{"compound": "beta-Si₃N₄", "system": "Oᵢ-Hᵢ, M_tot = 1 μ_B at q = 0, M_tot = 0 μ_B at q = -1, metastable state at q = -1", "method": "HSE06", "remark": "one charge is never the lowest (negative U); such energies were too low in their lab check", "vertical photoluminescence energy for electron capture at charge 0 [eV]": 2.88, "vertical photoionisation energy for hole release from charge state 0 [eV]": 2.88}
{"compound": "monoclinic HfO2", "space_group": "P21/c", "system": "Zr on Hf's site next to a vacancy of O, on the O site with 4 Hf neighbours at a mean 2.20 Å, net spin 1 μB at charge +1 and 0 μB at charge 0, in a metastable form at charge +1", "method": "r2SCAN", "remark": "the host also self-traps holes; such energies were too low in their lab check", "vertical emission energy for radiative hole capture at charge state 0 [eV]": 2.00, "vertical photoionisation energy for hole release from charge state +1 [eV]": 3.82}
{"compound": "InGaZnO4", "space_group": "P2/m", "system": "vacancy of In, with its cations ordered, on the In site with 6 O neighbours at a mean 2.19 Å, net spin 1 μB at charge 0 and 2 μB at charge -1, in a metastable form at charge 0", "method": "HISS", "remark": "may be a broken-symmetry spin state; one charge is never the lowest (negative U); such values missed their lab check", "vertical photoluminescence energy for electron capture at charge 0 [eV]": 1.33, "vertical photoionisation energy for hole release from charge state 0 [eV]": 2.71}
{"compound": "Si", "system": "Zn_Si-Bi_Si, total magnetic moment 1 μB for q = 0 and 0 μB for q = -1", "method": "DD-r2SCAN", "remark": "such values missed their lab check", "vertical photoluminescence energy for electron capture at charge 0 [eV]": 0.75, "optical ionization energy (vertical) for electron detrapping from charge -1 [eV]": 0.92, "vertical emission energy for radiative hole capture at charge state -1 [eV]": 0.23, "vertical photoionisation energy for hole release from charge state 0 [eV]": 0.40}
{"compound": "beta-Ga₂O₃", "space_group": "C2/m, No. 12", "system": "As_O defect, O site, CN = 3 (Ga), d_avg = 1.87 Å, M = 0 μB (q = +1), 1 μB (q = 0), metastable at q = 0", "method": "r2SCAN", "remark": "one charge is never the lowest (negative U); the host also self-traps holes; such energies were too low in their lab check", "vertical emission energy for radiative hole capture at charge state 0 [eV]": 1.13}
{"compound": "GaN", "system": "Si_N defect, M_tot = 1 μ_B at q = +2, M_tot = 2 μ_B at q = +1, metastable state at q = +1", "method": "HISS", "remark": "it has rearranged away from the named sites; one charge is never the lowest (negative U); the same atoms are lower as another defect; such values missed their lab check", "vertical photoluminescence energy for electron capture at charge +2 [eV]": 0.23, "optical ionization energy (vertical) for electron detrapping from charge +1 [eV]": 2.00, "vertical emission energy for radiative hole capture at charge state +1 [eV]": 2.06, "vertical photoionisation energy for hole release from charge state +2 [eV]": 3.83}
{"compound": "monoclinic ZrO₂", "system": "Hg_Zr defect, total magnetic moment 1 μB for q = -1 and 0 μB for q = -2", "method": "DD-r2SCAN", "remark": "one charge is never the lowest (negative U); the host also self-traps holes; such values missed their lab check", "vertical emission energy for radiative hole capture at charge state -2 [eV]": 0.84, "vertical photoionisation energy for hole release from charge state -1 [eV]": 2.67}
{"compound": "alpha-quartz SiO2", "space_group": "P3221", "system": "interstitial Si, net spin 1 μB at charge +3 and 0 μB at charge +2", "method": "DD-r2SCAN", "remark": "one charge is never the lowest (negative U); an unsure charge correction; such values missed their lab check", "vertical photoluminescence energy for electron capture at charge +3 [eV]": 5.56, "optical ionization energy (vertical) for electron detrapping from charge +2 [eV]": 9.46, "vertical emission energy for radiative hole capture at charge state +2 [eV]": 1.12, "vertical photoionisation energy for hole release from charge state +3 [eV]": 5.02}
{"compound": "AlN", "system": "N_Al defect, total magnetic moment 0 μB for q = +2 and 1 μB for q = +1", "method": "r2SCAN", "remark": "such energies were too low in their lab check", "vertical photoluminescence energy for electron capture at charge +2 [eV]": 2.03, "vertical photoionisation energy for hole release from charge state +2 [eV]": 2.88}
{"compound": "bixbyite In2O3", "space_group": "Ia-3", "system": "Mo on In's site, on the In site with 6 O neighbours at a mean 2.19 Å, net spin 0 μB at charge +3 and 1 μB at charge +2", "method": "HSE06", "remark": "the host also self-traps holes; such energies were too low in their lab check", "vertical emission energy for radiative hole capture at charge state +2 [eV]": 0.73, "vertical photoionisation energy for hole release from charge state +3 [eV]": 2.52}
{"compound": "4H-SiC", "space_group": "P63mc", "system": "interstitial Fe, net spin 3 μB at charge +1 and 2 μB at charge 0, in a metastable form at charge +1", "method": "HISS", "remark": "such values missed their lab check", "vertical photoluminescence energy for electron capture at charge +1 [eV]": 1.15, "optical ionization energy (vertical) for electron detrapping from charge 0 [eV]": 2.00, "vertical emission energy for radiative hole capture at charge state 0 [eV]": 1.68, "vertical photoionisation energy for hole release from charge state +1 [eV]": 2.53}
{"compound": "α-Al2O3", "space_group": "R-3c", "system": "interstitial H, net spin 1 μB at charge 0 and 0 μB at charge -1", "method": "HISS", "remark": "one charge is never the lowest (negative U); such values missed their lab check", "vertical photoluminescence energy for electron capture at charge 0 [eV]": 1.24, "optical ionization energy (vertical) for electron detrapping from charge -1 [eV]": 6.61, "vertical emission energy for radiative hole capture at charge state -1 [eV]": 2.83, "vertical photoionisation energy for hole release from charge state 0 [eV]": 8.20}